DFT results

DFT-r2SCAN run on Hf₂CuAl₃ [#166] finished: quadrupole coupling size (Cu) = 11.4 MHz, highest NQR line (Cu) = 5.70 MHz, field gradient Vzz (Al) = 0.94 ×10²¹ V/m², field gradient's asymmetry (Al) = 0.71, quadrupole coupling size (Al) = 3.33 MHz, highest NQR line (Al) = 0.926 MHz
DFT-r2SCAN run on Sr2CuAuAs2 [P-6m2] finished: nearest neighbours (Au–As) = 2.53 Å, nearest neighbours (Cu–As) = 2.53 Å, nearest neighbours (Sr–Cu) = 3.30 Å